DFT results

Compound  System  Functional  Remark  Result
an As dangling bond (backed by one As, one Ga and one In) with added SH near the interface of Al2O3 on As-terminated In0.5Ga0.5As(001)  1.3 Å into the In0.5Ga0.5As from interface 2, the lower As-terminated (001) face of In0.5Ga0.5As against Al2O3  HISS  one site in one model; the site was built around H, so may be tight; a lower structure may be missing; the passivant also bonds to other atoms; a nearby site is lower; a lower state of another sort isn't counted; not checked against measurements  E_bind (>0 = bound) relative to free SH•, charge 0 before and after 2.08 eV; energy released on binding a free SH radical, Fermi level at the middle of the In0.5Ga0.5As band gap 1.61 eV
SiO2/Si0.75Ge0.25(001) interface with the Si0.75Ge0.25 strained to Si  Si dangling bond (backed by two Si and one Ge, a centre of the Pb family) with added SH near the interface, located in Si0.75Ge0.25, interface 1 at a distance of 0.9 Å  HSE06  one site in one model; the site was built around H, so may be tight; a lower structure may be missing; its depth differs with its charge; not checked against measurements  E_bind (>0 = bound) relative to free SH•, charge 0 before and after 2.87 eV; energy released on binding a free SH radical, EF at the VBM of Si0.75Ge0.25 2.87 eV; energy released on binding a free SH radical, Fermi level at the middle of the Si0.75Ge0.25 band gap 2.87 eV; Eb (positive = bound) vs. free SH radical, EF = E_CBM of Si0.75Ge0.25 2.52 eV